Computed values

1. copper(I) oxide (Cu$_2$O) in Pn-3m, Zn$_{\mathrm{Cu}}$-V$_{\mathrm{Cu}}$ pair, charge 0, atom: Cu with 2 O at 1.85 to 1.86 Å, 2.7 Å from the defect: DFT-r2SCAN QTAIM atomic charge of Cu in the ground state 0.53 e, Bader charge difference Δq of Cu (defective minus pristine crystal) -0.02 e